Computed values

Hf2Ta2CN3 (Pmmm); PET-MAD-S 1.6 (machine-learned potential); ΔH<sub>f</sub> -1.39 eV/atom
trigonal PbFe<sub>5</sub> (P-3m1, no. 164); hybrid DFT (HSE06); single-crystal elastic constant C13 51.40 GPa; single-crystal elastic constant C33 155.5 GPa; single-crystal elastic constant C44 44.66 GPa; largest local spin magnetic moment μ<sub>spin</sub> 3.119 μ_B; Poisson's ratio from the Hill-averaged bulk and shear moduli 0.300; longitudinal sound velocity v<sub>l</sub> (polycrystalline) 4.213 km/s
NiAgIn4 (P4/mmm); PET-OMat-S (machine-learned potential) (remark: without LO-TO splitting); highest optical phonon frequency at Γ 172 1/cm
tetragonal Fe<sub>2</sub>Pt<sub>5</sub>Co (I4/mmm, no. 139); HSEsol; near-Fermi-level density of states (DOS, window half-width ≈ 0.2 eV) 0.268 states/eV per atom; degree of spin polarisation around E<sub>F</sub> -3.60 %; largest local spin magnetic moment μ<sub>spin</sub> 3.701 μ_B
monoclinic aluminum niobate (P2/c, no. 13), -2% biaxial strain in the (100) plane; DFT-PBEsol; minimum optical phonon frequency ω<sub>min</sub> at the Γ point (imaginary modes negative) 150.1 1/cm; mean electronic dielectric constant ε<sub>∞</sub> 5.096; direction-averaged n(0) 2.257
SrPb5S6 (C2/m), at 1.5 GPa; DFT-PBEsol; minimum optical phonon frequency ω<sub>min</sub> at the Γ point (imaginary modes negative) 53.27 1/cm
TiNi4Pt (F-43m); r2SCAN+rVV10; near-Fermi-level density of states (DOS, window half-width ≈ 0.2 eV) 0.925 states/eV per atom
orthorhombic Zn<sub>2</sub>Pd<sub>3</sub>Mg<sub>3</sub> (Immm, no. 71); DFT (r2SCAN); ΔH<sub>f</sub> -0.57 eV/atom
KAgTe (P-62m); SevenNet-l3i5 (machine-learned potential); atomic volume 28.9 Å3/atom
trigonal Al<sub>5</sub>GaSbAs<sub>5</sub> (P3m1, no. 156), -1.5% biaxial strain in the (0001) plane; DFT-PBEsol; energy difference ΔE with respect to the unstrained lattice 5.197 meV per atom; average of the two in-plane principal stresses (tension taken as positive) -2.382 GPa
Ir4Ni (I4/m); hybrid DFT (HSE06); near-Fermi-level density of states (DOS, window half-width ≈ 0.4 eV) 0.852 states/eV per atom
orthorhombic Al<sub>3</sub>W<sub>3</sub>Nb<sub>2</sub>TaTi<sub>3</sub> (Imm2, no. 44), +1% biaxial strain in the (001) plane; PET-OMat-S+D3(BJ) (machine-learned potential); atomic volume 16.1 Å3/atom